## rocksalt YAs
PBEsol results
remark: without LO-TO splitting
maximum zone-center phonon frequency (no LO-TO splitting): 187 cm-1

## GaI3, sheet
HSE06+D3(BJ) results
valence band maximum below the vacuum level: 6.9 eV

## MoSiC2 [P3m1]
PET-OMat-S (machine-learned potential) results
formation energy: 0.3 eV/atom

## ZnCuAsBr, 2D sheet
PBEsol results
remark: doubtful
E_vac − E_F: 5.1 eV

## SrCo2Ge2 [I4/mmm], on the lattice of LaCo2Ge2
PBEsol results
computed bandgap: 0.0 eV

## VNbC [#156], (11-20)-plane biaxial strain: +1.5%
PBEsol results
near-Fermi-level density of states (DOS, window half-width ≈ 0.2 eV): 0.571 states/eV per atom
elastic strain energy: 7.514 meV/atom
average in-plane stress (tensile positive): 6.612 GPa

## TaAlO4 [#36], (001)-plane biaxial strain: +1.5%
r2SCAN results
remark: doubtful
average electron effective mass: 2.21 m₀

## PbCa2BaO [#123], (100)-plane biaxial strain: +1%
PBEsol results
elastic strain energy: 1.188 meV/atom
average in-plane stress (tensile positive): 0.685 GPa

## SnCoAg2 [#25]
MACE-MPA-0 (machine-learned potential) results
formation energy: 0.2 eV/atom

## In2AsP [#11]
PBE results
formation energy: -0.1 eV/atom

## GaAgPtZn [#216]
MACE-MPA-0 (machine-learned potential) results
single-crystal elastic constant C11: 86.16 GPa
single-crystal elastic constant C12: 127.1 GPa
single-crystal elastic constant C44: 11.65 GPa

## In2Na2S3 [#12], (010)-plane biaxial strain: +0.8%
PBE0@PBE results
computed E_g (direct): 2.770 eV

## Sb2OSe2 [#129]
PBE+D3(BJ) results
density: 6.379 g/cm^3
mean NN distance: 2.509 Å
cell length a: 3.937 Å
c lattice constant: 14.02 Å
average distance from the Sb site to its first coordination shell: 2.558 Å

## TaScPb2S6 [#12]
TPSS results
reciprocal of the direction-averaged inverse hole effective mass: 0.491 m₀

## SiC3 [P-4m2], +4.5% biaxial strain in the (001) plane
PBEsol results
out-of-plane strain normal to (001): -1.932 %

## Sc3BiSe2Te4 [#160]
PBE+D3(BJ) results
volume: 28 Å³ per atom